Calculated properties

short-circuited Ru(0001)/wurtzite Al$_{0.67}$Sc$_{0.33}$N(0001)/Ru(0001) capacitor, 8 cation planes thick, ordered alloy with zigzag chains of the rarer cation, hcp Ru strained to fit the film, abrupt single-domain model, polarized from bottom to top, with one N moved from the film's outermost layer into the electrode at the top interface, one per 83 Å², neutral cell | r2SCAN+rVV10 (remark: not checked against measurements) | film-to-electrode N transfer energy ΔE 3.16 eV | defect-to-bottom-electrode electron transfer (Bader, electrode atoms only) 0.06 | excess Bader electron count due to the defect, summed over the top electrode's own atoms 0.40 | Bader atomic charge of the relocated N -0.98 e | insertion depth of the moved N relative to the first metal plane of the electrode 0.59 angstrom
wurtzite AlN(0001) capacitor with shorted WSi$_{2}$(110) electrodes, 8 cation planes thick, tetragonal WSi2 strained to fit the film, abrupt single-domain model, polarized from bottom to top, with one N moved from the film's outermost layer into the electrode at the top interface, one per 75 Å², neutral cell | PBEsol with a finer k-mesh on r2SCAN+rVV10 geometries (remark: not checked against measurements; an electrode reconstructed) | film-to-electrode N transfer energy ΔE 3.97 eV